Calculated properties

Li2Tl3NpS6 (C2/m) by r2SCAN meta-GGA -> net spin moment 0.0 μB per atom
ScZrF6 (Fm-3m) by r2SCAN meta-GGA -> imaginary part of the dielectric constant due to interband transitions at 3 eV 0.00, imaginary part of the dielectric constant due to interband transitions at 5 eV 0.01
RbCuCl2F (I4/mcm) by r2SCAN meta-GGA -> energy separation to the next valence band of the same spin 0.48 eV
Sc3MgCu2 (P4/mmm) by r2SCAN meta-GGA -> imaginary part of the dielectric constant due to interband transitions at 3 eV 7.0, imaginary part of the dielectric constant due to interband transitions at 5 eV 6.6
Y8Te3Se3S (R-3m) by HSE06 hybrid DFT -> calculated fundamental gap including spin–orbit effects 0.00 eV
KLiI2 (Cmcm) by r2SCAN+rVV10 -> average net Bader charge per K atom 0.84 e, average net Bader charge per Li atom 0.89 e, average net Bader charge per I atom -0.87 e
Y2Pd2Cu (C2/m) by r2SCAN meta-GGA -> Y 4d contribution to N(E_F) in states per eV per Y atom 0.75, Pd 4d contribution to N(E_F) in states per eV per Pd atom 0.11, Cu 3d contribution to N(E_F) in states per eV per Cu atom 0.074
Ca2Cu3Ga2 (C2/m) by r2SCAN meta-GGA -> imaginary part of the dielectric constant due to interband transitions at 0.5 eV 73, imaginary part of the dielectric constant due to interband transitions at 0.75 eV 51, imaginary part of the dielectric constant due to interband transitions at 1 eV 47, imaginary part of the dielectric constant due to interband transitions at 1.25 eV 28, imaginary part of the dielectric constant due to interband transitions at 1.5 eV 18, imaginary part of the dielectric constant due to interband transitions at 2 eV 12
LaAuN (P4/nmm) by r2SCAN meta-GGA -> ⟨V_Bader⟩(La) 18.9 Å^3, ⟨V_Bader⟩(Au) 22.2 Å^3, ⟨V_Bader⟩(N) 14.1 Å^3
AgNiAuO4 (Imma) by HSE06 hybrid DFT -> largest sphere-integrated Ni moment magnitude 1.69 μ_B
C20H26N4O6S2 (P-1) by r2SCAN+rVV10 -> C 2p orbital occupancy per atom 2.8, occupied C 2p band center relative to the valence band maximum -5.14 eV, H 1s orbital occupancy per atom 0.6, occupied H 1s band center relative to the valence band maximum -6.01 eV, O 2p orbital occupancy per atom 4.7, occupied O 2p band center relative to the valence band maximum -3.78 eV
Tl2GaCrCl6 (P-1) by r2SCAN+U+rVV10 -> E_hull 68 meV per atom, calculated density 4.78 g/cm³, energy of formation including the spin-orbit interaction -1.150 eV atom⁻¹
NiRhTeO6 (P42nm) by r2SCAN+U -> m* of holes parallel to the (001) plane 2.0 mₑ, c-axis hole effective mass 17 mₑ
RbNCl (P21/c) by r2SCAN+rVV10 -> c-axis hole effective mass 2.2 mₑ, hole effective mass along the b axis 2.3 mₑ
IrGe (P63/mmc) by r2SCAN meta-GGA -> stiffness coefficient c11 259 GPa, stiffness coefficient c12 177 GPa, stiffness coefficient c13 143 GPa, stiffness coefficient c33 442 GPa, stiffness coefficient c44 119 GPa
EuCo2(AsO4)2 (R-3) by r2SCAN+U -> stiffness coefficient c11 180 GPa, stiffness coefficient c12 82.3 GPa, stiffness coefficient c13 45.5 GPa, stiffness coefficient c33 71.1 GPa, stiffness coefficient c44 43.0 GPa, stiffness coefficient c14 -5.9 GPa
SrLa5P6 (C2/m) by r2SCAN+rVV10 -> imaginary part of the dielectric constant due to interband transitions at 3 eV 5.3, imaginary part of the dielectric constant due to interband transitions at 5 eV 6.4
MnF4 (I41md) by r2SCAN+U -> electron eff. mass (ab plane) 3.6 mₑ, electron effective mass along c 16 mₑ
Y2RhCu3Ge4 (P-4m2) by r2SCAN meta-GGA -> EFG V_zz (Y) -1.29 ×10²¹ V/m², quadrupole asymmetry parameter for yttrium 0.95, EFG V_zz (Rh) -3.61 ×10²¹ V/m², quadrupole asymmetry parameter for rhodium 0.00
LaPd3S4 (Pm-3n) by r2SCAN meta-GGA -> absorption cross section per particle volume (C_abs/V) for a small sphere immersed in water, 400 to 700 nm 16 μm²/μm³, absorption cross section per particle volume (C_abs/V) for a small sphere immersed in water, 700 to 1350 nm 4.8 μm²/μm³
MnOSe (Pnma) by r2SCAN+rVV10 -> hole effective mass along the b axis 0.18 mₑ, hole effective mass along a 35 mₑ
Sn2P2Se6 (Pc) by r2SCAN + SOC -> magnitude of the valence-band spin splitting 20 meV, spin splitting of the conduction band 24 meV
PbGe(PO4)2 (C2/c) by r2SCAN shifted to the HSE06 gap -> optical absorption edge at 1 μm⁻¹ (direct transitions only) 6.38 eV, calculated absorption edge offset above E_g 0.49 eV, optical absorption edge at 10 μm⁻¹ (direct transitions only) 6.63 eV, linear absorption coefficient (direct transitions, 589 nm) 0.00 per μm, ideal solar cell efficiency η (thickness L = 0.5 μm, direct absorption) 0.0 %
Bi2Si3O9 (P63/m) by r2SCAN + SOC -> magnitude of the valence-band spin splitting 0.00 meV, spin-splitting parameter α of the valence band 0.00 eV Å, spin splitting of the conduction band 0.00 meV, SOC-induced spin-splitting parameter α (conduction band) 0.00 eV Å
C10H16Ag2Br4N4 (P21/c) by r2SCAN+rVV10 -> distance between the nearest carbon and hydrogen atoms 1.08 Å, distance between the nearest carbon and nitrogen atoms 1.33 Å, distance between the nearest hydrogen and bromine atoms 2.67 Å, distance between the nearest silver and bromine atoms 2.68 Å
C7H8N2OS (P21/c) by r2SCAN+rVV10 -> C 2p orbital occupancy per atom 2.7, occupied C 2p band center relative to the valence band maximum -4.90 eV, H 1s orbital occupancy per atom 0.7, occupied H 1s band center relative to the valence band maximum -6.41 eV, O 2p orbital occupancy per atom 4.6, occupied O 2p band center relative to the valence band maximum -3.34 eV
Pt3Sn2Sb (Cmcm) by r2SCAN meta-GGA -> calculated band-gap energy 0.0 eV
AlCrSnO6 (P42nm) by r2SCAN+U -> EFG V_zz (Al) 0.71 ×10²¹ V/m², quadrupole asymmetry parameter for aluminum 0.40, unsigned quadrupole coupling constant (QCC) of Al 2.51 MHz, highest pure quadrupole resonance frequency of aluminum 0.731 MHz, EFG V_zz (Cr) 7.50 ×10²¹ V/m², quadrupole asymmetry parameter for chromium 0.17
Rb2KAs2Cl9 (P321) by r2SCAN+rVV10 -> m* of holes parallel to the (001) plane 2.3 mₑ, c-axis hole effective mass 0.54 mₑ
Ag13Al3 (Amm2) by r2SCAN meta-GGA -> Fermi-level density of states 0.29 per eV per atom
C4H14N2O7S2Zn (P-1) by r2SCAN+rVV10 -> bulk modulus B 24 GPa
Gd5AgS8 (I-4) by r2SCAN meta-GGA -> electron effective mass m_n* (density of states) 0.61 mₑ, effective density of states for electrons at T = 300 K 1.2e+19 cm⁻³, gap to the next-higher conduction band in the same spin channel 0.27 eV, energy separation to the opposite-spin conduction band minimum 0.14 eV, hole effective mass m_h* 1.3 mₑ, hole DOS effective mass 2.0 mₑ